{"formula": "novgorodovaite (CaCH2O3Cl)", "xc": "HSE06@PBE", "calculated bandgap [eV]": 5.24}
{"formula": "fluorite-type SiO2", "experiment": "SiO2 (phase not stated): density = 2.65 g/cm³ (crystalline)", "xc": "DFT-PBE", "ρ [g/cm^3]": 4.146, "mean nearest-neighbour distance [angstrom]": 1.984, "a-axis lattice constant [angstrom]": 4.583, "closest interatomic contact involving silicon [angstrom]": 1.984}